hexagonal hafnium gold tin nitride (Hf4AuSnN2) (No. 187), neutral Hf on the Sn site, 32-atom cell, chemical potentials of the pure elements / r²SCAN / ΔEf 0.37 eV
LaIrGeN, (100)-oriented slab, thickness ≈ 10 Å, indices referred to the ordered cell, Co substituted for the outermost Ir / GGA-PBEsol / mean nearest-neighbor separation 2.124 angstrom / distance between the outermost atomic planes 8.268 angstrom / dNN between a substituted site and the rest of the film 2.315 angstrom
hexagonal barium aluminum gallium oxide (BaAlGaO4) (No. 173) / SevenNet-0+D3(BJ) (machine-learned potential) (remark: doubtful: the cell and its end members may not have kept one structure) / ΔH_mix relative to BaAl2O4 (P6322) and BaGa2O4 (P6322) 2.334 meV/atom
SrLaCuS3 (Cmcm) / WC (remark: doubtful: it includes the strain energy of another functional's geometry) / E_form -1.82 eV/atom
chalcopyrite CuInSe2 (No. 122), Ru-on-In substitution, 1 of 8 replaced / HSE (remark: doubtful: the run may have ended in a false, metastable or unconverged electronic or spin state) / theoretical HOMO-LUMO energy gap ΔEHL 0.000 eV
tetragonal magnesium mercury selenide (MgHgSe2) (No. 122), (110) facet, 10.6 Å thin film / GGA-PBEsol / electron affinity χ 4.42 eV
Ga4Se3S (P-6m2), Cd substituting for Ga (site 2 of 4), 12.5% Cd / HSE06+D3(BJ) (remark: doubtful) / net spin magnetisation per cell 0.200 μ_B / largest on-site spin moment 0.052 μ_B
tetragonal Ca-Mg-Pt-Al compound Ca2MgPt4Al3 (No. 115), neutral Pt vacancy (site 3 of 3), 40-atom host supercell / r²SCAN / density of states N(E) averaged over approximately EF ± 0.4 eV 0.412 states/eV per atom